Simulation summary

formula, symmetry, system, method, calculated band gap [eV], expt.
AlAs, -, -, DFT-PBEsol, 1.34, "band gap 2.15 eV (zinc blende, 300 K, indirect)"
NaLiSr2H6, Fm-3m, -, DFT-PBE, 1.76, -
CaWO₄, "I4₁/a, no. 88", -, DFT-PBEsol, 4.09, -
PtPd₃Ni₂Si₃, "Amm2, no. 38", "(010)-oriented surface, t_film = 21.1 Å", PW91, 0.00, -